Simulation summary

RhPt6Ge in Fmmm / r²SCAN / Rh 4d contribution to N(E$_{F}$) in states per eV per Rh atom: 1.79 / Pt 5d contribution to N(E$_{F}$) in states per eV per Pt atom: 0.99 / Ge 4s contribution to N(E$_{F}$) in states per eV per Ge atom: 0.13 / Ge 4p contribution to N(E$_{F}$) in states per eV per Ge atom: 0.11
CaFe$_{2}$AsP in I4mm / r²SCAN / Ca 3d contribution to N(E$_{F}$) in states per eV per Ca atom: 0.083 / Fe 3d contribution to N(E$_{F}$) in states per eV per Fe atom: 0.24 / As 4s contribution to N(E$_{F}$) in states per eV per As atom: 0.005 / As 4p contribution to N(E$_{F}$) in states per eV per As atom: 0.035 / P 3p contribution to N(E$_{F}$) in states per eV per P atom: 0.037
Ta$_{3}$Al in Pm$\bar{3}$n / r²SCAN / Ta 5d contribution to N(E$_{F}$) in states per eV per Ta atom: 1.44 / Al 3p contribution to N(E$_{F}$) in states per eV per Al atom: 0.45
Ag$_{2}$BiV$_{3}$S$_{6}$ in P$\bar{6}$2m / r²SCAN / Ag 4d contribution to N(E$_{F}$) in states per eV per Ag atom: 0.14 / Bi 6s contribution to N(E$_{F}$) in states per eV per Bi atom: 0.010 / Bi 6p contribution to N(E$_{F}$) in states per eV per Bi atom: 0.91 / V 3d contribution to N(E$_{F}$) in states per eV per V atom: 0.84 / S 3p contribution to N(E$_{F}$) in states per eV per S atom: 0.12
Sr4AlBi4 in P42/nmc / r2SCAN+rVV10 / Sr 4d contribution to N(E$_{F}$) in states per eV per Sr atom: 0.19 / Al 3p contribution to N(E$_{F}$) in states per eV per Al atom: 0.014 / Bi 6s contribution to N(E$_{F}$) in states per eV per Bi atom: 0.004 / Bi 6p contribution to N(E$_{F}$) in states per eV per Bi atom: 0.88
Cu5Au6Si in Immm / r²SCAN / Cu 3d contribution to N(E$_{F}$) in states per eV per Cu atom: 0.11 / Au 5d contribution to N(E$_{F}$) in states per eV per Au atom: 0.092 / Si 3p contribution to N(E$_{F}$) in states per eV per Si atom: 0.45
Ta5Ru in C2/m / r²SCAN / Ta 5d contribution to N(E$_{F}$) in states per eV per Ta atom: 0.60 / Ru 4d contribution to N(E$_{F}$) in states per eV per Ru atom: 0.28
CuAgGa in C2/m / r²SCAN / Cu 3d contribution to N(E$_{F}$) in states per eV per Cu atom: 0.080 / Ag 4d contribution to N(E$_{F}$) in states per eV per Ag atom: 0.047 / Ga 4s contribution to N(E$_{F}$) in states per eV per Ga atom: 0.078 / Ga 4p contribution to N(E$_{F}$) in states per eV per Ga atom: 0.36
3R-lithium titanium disulfide in R$\bar{3}$m / r²SCAN / Ti 3d contribution to N(E$_{F}$) in states per eV per Ti atom: 0.78 / S 3p contribution to N(E$_{F}$) in states per eV per S atom: 0.078
SrPd4In2Ga in R-3m / r²SCAN / Sr 4d contribution to N(E$_{F}$) in states per eV per Sr atom: 0.55 / Pd 4d contribution to N(E$_{F}$) in states per eV per Pd atom: 0.23 / In 5s contribution to N(E$_{F}$) in states per eV per In atom: 0.081 / In 5p contribution to N(E$_{F}$) in states per eV per In atom: 0.45 / Ga 4s contribution to N(E$_{F}$) in states per eV per Ga atom: 0.12 / Ga 4p contribution to N(E$_{F}$) in states per eV per Ga atom: 0.31
BiAm3O3 in C2/m / r²SCAN / Bi 6s contribution to N(E$_{F}$) in states per eV per Bi atom: 0.029 / Bi 6p contribution to N(E$_{F}$) in states per eV per Bi atom: 0.43 / Am 6d contribution to N(E$_{F}$) in states per eV per Am atom: 0.10 / Am 5f contribution to N(E$_{F}$) in states per eV per Am atom: 1.06 / O 2p contribution to N(E$_{F}$) in states per eV per O atom: 0.096
HfFe$_{4}$Zn in F$\bar{4}$3m / r²SCAN / Hf 5d contribution to N(E$_{F}$) in states per eV per Hf atom: 1.09 / Fe 3d contribution to N(E$_{F}$) in states per eV per Fe atom: 1.31 / Zn 3d contribution to N(E$_{F}$) in states per eV per Zn atom: 0.045